Crystal & Case & Theory & Remark & Result \\
\hline
InAlP2:Zn (P-4m2, [Zn] = 3.4×10²⁰ cm⁻³, 3.12% of Al sites) & long-range-ordered alloy, regularly spaced neutral dopants, constrained to the pristine r2SCAN cell, no SO coupling & LAK on r²SCAN geometries & the same calculation in HSE06 missed its lab check & calculated change in the band gap (undoped host with as many holes in jellium) 0.013 eV; optical effective mass (undoped host with as many holes in jellium) 0.637 m_e; unscreened plasma energy (undoped host with as many holes in jellium) 0.858 eV \\
decomposition of SiH3CH3* to SiH2CH3* + H* over silicon-terminated CoSi2(111) with preadsorbed chlorine (9.9 atoms/nm²) & slab cell with a surface area of 1.12 nm² & optB88-vdW//rev-vdW-DF2 & the same calculation in rev-vdW-DF2 missed its lab check on clean surfaces' barriers; the layer has a lower arrangement that the search missed; the surface itself rearranges; the layer rearranges into a higher form than its reference, and a lower one may exist; may include a further rebuilding of the surface; it binds differently on the clean surface & energy of the transition state less that on the clean surface, both relative to the gas 2.03 eV \\
reactant complex of the gas-phase protolysis Ir(Me-amd)(CO)2 + CH3OH → Ir(CH3O)(CO)2 + HMe-amd & singlet; HMe-amd: N,N'-dimethylacetamidine, Me-amd: N,N'-dimethylacetamidinate & ωB97X-D3(BJ) & - & Ir-N distance (bond that the reaction breaks) 2.08 Å; Ir-N Mayer bond order (bond that the reaction breaks) 1.07; H-O distance (bond that the reaction breaks) 0.97 Å; H-O Mayer bond order (bond that the reaction breaks) 0.90; Ir-O distance (bond that the reaction forms) 3.37 Å; Ir-O Mayer bond order (bond that the reaction forms) 0.00 \\
the gas-phase protolysis In(OH)Cl2 + H2O → In(OH)2Cl + HCl & - & ωB97X-D3(BJ) & - & In-O distance (new bond in the first product) 1.96 Å; In-O Mayer bond order (new bond in the first product) 1.07; Hirshfeld charge on the In in the first product 0.78 e; H-Cl distance (new bond in the second product) 1.28 Å; H-Cl Mayer bond order (new bond in the second product) 0.99 \\